First-principles data

## a-HfO₂ slab with 6.7 surface OH per nm², reaction O-H* + Hf(OiPr)4 → O-Hf(OiPr)3* + iPrOH (Hf(OiPr)4 = tetraisopropoxohafnium), 2.39 nm² cell
HSE06-D3(BJ)//r²SCAN+rVV10 results
remark: not checked against measurements; one patch of a glass that a learned potential made
reaction energy with the products still adsorbed, referenced to the separated reactants: -2.83 eV
overall reaction energy, separated reactants to separated products: -2.01 eV
ΔEr for non-interacting reactants going to non-interacting products, with the surface annealed: -2.12 eV
desorption energy of the gaseous by-product: 0.81 eV